Simulation summary

[PBEsol] SiO2(101) (α-cristobalite, 4.9 single silanols/nm²), band of the O-H stretch of OH bonded to Si (2 modes per cell) at the reacting site before the step O-H* + Si(nPr)Cl3 → O-SiCl3* + C3H8, simulation cell of 1.6 nm²: average bond length for the stretching mode = 0.979 Å